First-principles data

Within r2SCAN+rVV10, the Pd(001)–rutile-type SnO<sub>2</sub>(110) interface is found to have an interface distance d<sub>int</sub> of 1.53 Å.

Within r2SCAN+rVV10, the Ag(111)–TaN(001) (rock salt type) interface is found to have an interface distance d<sub>int</sub> of 2.64 Å.

the Rh(111)–orthorhombic perovskite-type LaScO<sub>3</sub>(001) interface was studied in r2SCAN+rVV10, where its interface distance d<sub>int</sub> equals 1.77 Å.

the Cu(111)–wolframite-type InTaO<sub>4</sub>(010) interface was studied in r2SCAN+rVV10, where its interface distance d<sub>int</sub> equals 1.87 Å.

the Ag(111)–Ga<sub>2</sub>O<sub>3</sub>(100) (β-gallia type) interface was studied in r2SCAN+rVV10, where its interface distance d<sub>int</sub> equals 2.61 Å.

W(110) on CaZrO3(001) (orthorhombic perovskite structure) was studied in r2SCAN+rVV10, where its interface distance d<sub>int</sub> equals 1.87 Å.

Within r2SCAN+rVV10, the Ta(110)–rutile-type MgF<sub>2</sub>(100) interface is found to have an interface distance d<sub>int</sub> of 2.05 Å.

Within r2SCAN+rVV10, CuPd(110) on Al2O3(01−12) (corundum structure) is found to have an interface distance d<sub>int</sub> of 2.11 Å.

Pt(111) on KBr(001) (rock salt structure) was studied in r2SCAN+rVV10, where its interface distance d<sub>int</sub> equals 2.84 Å.

the Cu(111)–rock salt-type NaF(110) interface was studied in r2SCAN+rVV10, where its interface distance d<sub>int</sub> equals 2.44 Å.

the Ru(0001)–zircon-type YVO<sub>4</sub>(110) interface was studied in r2SCAN+rVV10, where its interface distance d<sub>int</sub> equals 1.83 Å.

the NiAl(110)–Mg-terminated cubic perovskite-type KMgF<sub>3</sub>(001) interface was studied in r2SCAN+rVV10, where its interface distance d<sub>int</sub> equals 2.25 Å.

Rh(111) on GaPO4(01−12) (berlinite structure) was studied in r2SCAN+rVV10, where its interface distance d<sub>int</sub> equals 2.03 Å.

Within r2SCAN+rVV10, Os(0001) on InTaO4(010) (wolframite structure) is found to have an interface distance d<sub>int</sub> of 1.99 Å.

the Re(0001)–rock salt-type LiCl(110) interface was studied in r2SCAN+rVV10, where its interface distance d<sub>int</sub> equals 2.58 Å.

Within r2SCAN+rVV10, Cu(111) on Li2O(110) (antifluorite structure) is found to have an interface distance d<sub>int</sub> of 2.17 Å.

Within r2SCAN+rVV10, Pd(111) on Al2O3(11−20) (corundum structure) is found to have an interface distance d<sub>int</sub> of 1.83 Å.

Au(111) on HfO2(−111) (baddeleyite structure) was studied in r2SCAN+rVV10, where its interface distance d<sub>int</sub> equals 2.09 Å.

the Ni(111)–fluorite-type CaF<sub>2</sub>(110) interface was studied in r2SCAN+rVV10, where its interface distance d<sub>int</sub> equals 2.28 Å.

the Ag(111)–rhombohedral trifluoride-type AlF<sub>3</sub>(11−20) interface was studied in r2SCAN+rVV10, where its interface distance d<sub>int</sub> equals 2.70 Å.

the Mo(110)–ZrO<sub>2</sub>(101) (tetragonal zirconia type) interface was studied in r2SCAN+rVV10, where its interface distance d<sub>int</sub> equals 1.51 Å.

Within r2SCAN+rVV10, CuPd(110) on PbWO4(101) (scheelite structure) is found to have an interface distance d<sub>int</sub> of 2.13 Å.

Within r2SCAN+rVV10, the In(101)–scheelite-type BaWO<sub>4</sub>(001) interface is found to have an interface distance d<sub>int</sub> of 2.74 Å.

the W(110)–rock salt-type NaF(001) interface was studied in r2SCAN+rVV10, where its interface distance d<sub>int</sub> equals 2.40 Å.